Computed values

| formula | system | method | remark | net growth per cycle of iridium at a deposition temperature of 100 °C [atoms/nm²] |
|---|---|---|---|---|
| thermal ALD of Ir on Ir(211) using Ir(CH₂CHCH₂)(CO)₃ and O₃ | doses: 10 Pa for 2 s then 100 Pa for 10 s, with 5 s purges | a mean-field microkinetic model on r2SCAN+rVV10//rev-vdW-DF2 (worse than guessing on published processes) | this model missed its lab check; every site acts as a step edge in the model; the precursor already loosens a ligand as it lands; the model has no sink for the precursor's carbon, so any that stays limits growth; crowding rests on a rough rule; saturation is unsure, as dense layers rebuild the surface; no growth of Ir, with solid IrO2 favoured; that may be false, as this functional puts deposition too far uphill; a gap in growth may be false, as a full layer can jam in the model | 0.00 |